DFT results

CaSeO4 (I41/a), Mg on Ca's site, in equilibrium with the phases into which the crystal would decompose by r2SCAN with HSE06 band edges (remark: further charges may be stable) -> formation energy in the +1 charge state with the Fermi level at the valence band maximum 0.20 eV
AuSb(PO4)2 (C2/m) by r2SCAN -> principal component of the electric field gradient at the gold site -28.5 ×10²¹ V/m², (Vxx − Vyy)/Vzz at the Au site 0.04, Au quadrupolar coupling constant CQ (absolute value) 377 MHz, highest Au NQR frequency 188 MHz
orthorhombic Ca2Ge(100) covered by hexagonal AuSn(10-11) by r2SCAN+rVV10 -> interfacial dipole energy 2.07 eV
SrIr3Zn2 (#191), 193Ir Mössbauer resonance by r2SCAN -> iridium quadrupole splitting Δ -3.66 mm/s, principal component of the electric field gradient at the iridium site -23.5 ×10²¹ V/m², (Vxx − Vyy)/Vzz at the Ir site 0.26
tetragonal CuInSe2(101) covered by tetragonal ZnSnP2(101), coincidence cell 2 by r2SCAN+rVV10 -> work of separation per unit interface area 1.09 J m-2, dipole at the interface 0.15 eV
VNiPt2 (I4/mmm) by r2SCAN+SOC -> magnetic anisotropy constant K 1.84 MJ/m³, E_MCA 0.62 meV per magnetic atom
Ba4Bi2O (I4/mmm), electrons by HSE06+SOC -> max. power factor/τ (T = 900 K) 19 ×10¹⁰ W/(m K² s)
K2NpPu2S6 (#12) by r2SCAN+rVV10 -> net magnetic moment μ 1.18 μB per atom
HgGaPaBr6 (#163) by r2SCAN+rVV10 -> principal component of the electric field gradient at the mercury site 0.80 ×10²¹ V/m², (Vxx − Vyy)/Vzz at the Hg site 0.00, Hg quadrupolar coupling constant CQ (absolute value) 7.49 MHz, highest Hg NQR frequency 3.74 MHz
K3NaTh2O6 (C2/c), V on Th's site, site 4e at 0 0.25 0.25 by r2SCAN with HSE06 band edges -> (0/+) level relative to the valence band maximum 2.67 eV, (0/+) level's depth below the conduction band minimum 2.59 eV, (−/0) level relative to the valence band maximum 3.58 eV, (−/0) level's depth below the conduction band minimum 1.68 eV, (2−/−) level relative to the valence band maximum 4.50 eV, (2−/−) level's depth below the conduction band minimum 0.77 eV
RbC4O2N2H3S (#12), 300 K by r2SCAN -> anharmonic linewidth/frequency (heat-capacity-weighted, %) 4.0
P63/mmc AuSn(10-11) on Fm-3m TiN(100) by r2SCAN+rVV10 (remark: the work of separation and contact potential missed their lab checks) -> work function difference (AuSn minus TiN) 1.46 eV
Ba2Si3O8 (#4), hole carriers by HSE06+SOC (remark: The holes are so heavy that they may hop rather than move in bands, which the calculation assumes) -> max. power factor/τ (T = 300 K) 1.3 ×10¹⁰ W/(m K² s), max. power factor/τ (T = 600 K) 1.2 ×10¹⁰ W/(m K² s), max. power factor/τ (T = 900 K) 1.2 ×10¹⁰ W/(m K² s)
BaAuSe3 (#11) by r2SCAN+SOC (remark: The undoped crystal's own electrons and holes change the coefficient by 10 μV/K or more up to 10²¹ per cm³ at 300 K, up to 10²¹ at 600 K and up to 10²¹ at 900 K, and the second set's often at heavier doping and lower temperature too. Those values, of which some even have their sign reversed, hang on the overlap, and on giving electrons and holes the same relaxation time. r2SCAN can close a real gap. HSE06 gives these bands no gap) -> Seebeck coefficient S (undoped, DOS scattering, 600 K) 1 μV K⁻¹
57R-SiC, n-type conduction by r2SCAN+SOC -> max. power factor/τ (T = 600 K) 28 ×10¹⁰ W/(m K² s), max. power factor/τ (T = 900 K) 52 ×10¹⁰ W/(m K² s)
MnAl2SeS3 (P1) by r2SCAN -> √⟨u²⟩ per Cartesian component for Mn at 0 K 0.051 Å, √⟨u²⟩ per Cartesian component for Al at 0 K 0.053 Å, √⟨u²⟩ per Cartesian component for Se at 0 K 0.045 Å, √⟨u²⟩ per Cartesian component for S at 0 K 0.054 Å
NiPt5Bi (#123) by r2SCAN -> DOS(EF) (with SOC) 0.68 per eV per atom
Na2AuNpO6 (#12) by r2SCAN -> Au quadrupolar coupling constant CQ (absolute value) 181 MHz, highest Au NQR frequency 92.0 MHz
Mn3In2O8 (#2) by r2SCAN+U -> plasma energy 1.25 eV, root-mean-square Fermi velocity 1.74 ×10⁵ m/s, ρ0λ product 61.8 ×10⁻¹⁶ Ω m², lowest Drude plasma frequency 0.58 eV, highest plasma frequency ωp in any direction 1.80 eV, ρλ product along the best axis 35.3 ×10⁻¹⁶ Ω m²
cubic AlAs(100) on monoclinic BiSe2(100) by r2SCAN+rVV10 with HSE06 band edges -> Ev(AlAs) - Ev(BiSe2) -0.66 eV, Ec(AlAs) - Ec(BiSe2) 0.62 eV
CsHgZnF6 (#74) by r2SCAN -> principal component of the electric field gradient at the mercury site -6.33 ×10²¹ V/m², (Vxx − Vyy)/Vzz at the Hg site 0.90
AgSbS2 (Pnma) by r2SCAN+rVV10 -> mean force-constant self-term for Ag 46 N/m, mean force-constant self-term for Sb 121 N/m, mean force-constant self-term for S 106 N/m
La6BiAs4 (Cmcm) by r2SCAN+rVV10 -> energy above the hull (EAH) 0.0 meV per atom, cohesive energy of the solid 5.24 eV atom⁻¹, total DOS at the Fermi energy 0.42 per eV per atom, γ_bare 11.0 mJ/(mol K²), density 6.39 g/cm^3, DFT+SOC formation energy -1.588 eV atom⁻¹
Y3ONS2 (#12), S_O, Δμ at the growth limit of lowest defect ΔHf by r2SCAN with HSE06 band edges -> formation energy in the +1 charge state with the Fermi level at the valence band maximum 0.91 eV, formation energy in the 0 charge state with the Fermi level at the valence band maximum 1.54 eV